Simulation summary

PET-OMat-S (machine-learned potential) run on rhombohedral Nb₃Cr₃Ge₂ in R32 finished: C44 = 79.83 GPa, VRH Poisson's ratio = 0.318, aggregate compressional wave velocity VP = 5.925 km s⁻¹, shear sound speed (polycrystalline) = 3.060 km s⁻¹, Debye temperature ΘD from the average sound velocity = 416.1 K
PBE0 run on weberite-type Na₂NiCrF₇ finished: largest local spin magnetic moment μ_spin = 2.901 Bohr magnetons
DFT (LDA) run on PtMoSe4 in C2/m finished: D(E) averaged from about 0.2 eV below to about 0.2 eV above EF = 0.546 states/eV per atom
DFT-r2SCAN run on rhombohedral CaPd₄O₈ in R-3m, (0001)-plane biaxial strain: +3%, cell clamped out of plane (remark: doubtful) finished: energy relative to the unstrained structure = 21.56 meV/atom
HISS run on monoclinic C₆H₂₁GaN₃P in Cc finished: calculated electronic band gap = 6.50 eV
HSE12s run on rhombohedral RbAlBiH in R3m finished: electron effective mass = 0.09 mₑ
MACE-MPA-0 (machine-learned potential) run on Zn3PbTe4 in Pm-3m finished: volume = 27.4 Å³/atom
HSEsol run on RbCuAlF6 in P312 finished: magnetic moment = 0.11 Bohr magnetons per atom